r2SCAN+rVV10 gives tetragonal Hf3Te2(001)/cubic GaP(110) a smallest cross-interface atomic separation of 3.38 Å and a dipole-induced potential shift at the interface of -0.511 eV. r2SCAN+rVV10 predicts that tetragonal Ni3P(100)/tetragonal Ba3TiS5(001) has a smallest cross-interface atomic separation of 2.18 Å and a dipole-induced potential shift at the interface of 0.717 eV. r2SCAN+rVV10 predicts that body-centered cubic Ta(110)/orthorhombic SrV2O6(100) has a smallest cross-interface atomic separation of 1.95 Å and a dipole-induced potential shift at the interface of -1.35 eV. r2SCAN+rVV10 predicts that orthorhombic Hf3AlN(010)/hexagonal BaAgSb(10-10) has a smallest cross-interface atomic separation of 2.79 Å and a dipole-induced potential shift at the interface of 1.66 eV. r2SCAN+rVV10 predicts that orthorhombic IrSi(101)/orthorhombic AlInN2(010) [wurtzite (10-10)] has a smallest cross-interface atomic separation of 1.81 Å and a dipole-induced potential shift at the interface of 1.47 eV. r2SCAN+rVV10 predicts that Pm-3m TmTl(100) on Fm-3m Ba2MgWO6(100) has a smallest cross-interface atomic separation of 2.30 Å and a dipole-induced potential shift at the interface of 0.260 eV. r2SCAN+rVV10 gives B1 LiH(100)/cubic Si(100) a smallest cross-interface atomic separation of 1.53 Å and a dipole-induced potential shift at the interface of -1.72 eV. r2SCAN+rVV10 gives Fm-3m PbF2(110) on Pn-3m Cu2O(110) a smallest cross-interface atomic separation of 1.85 Å.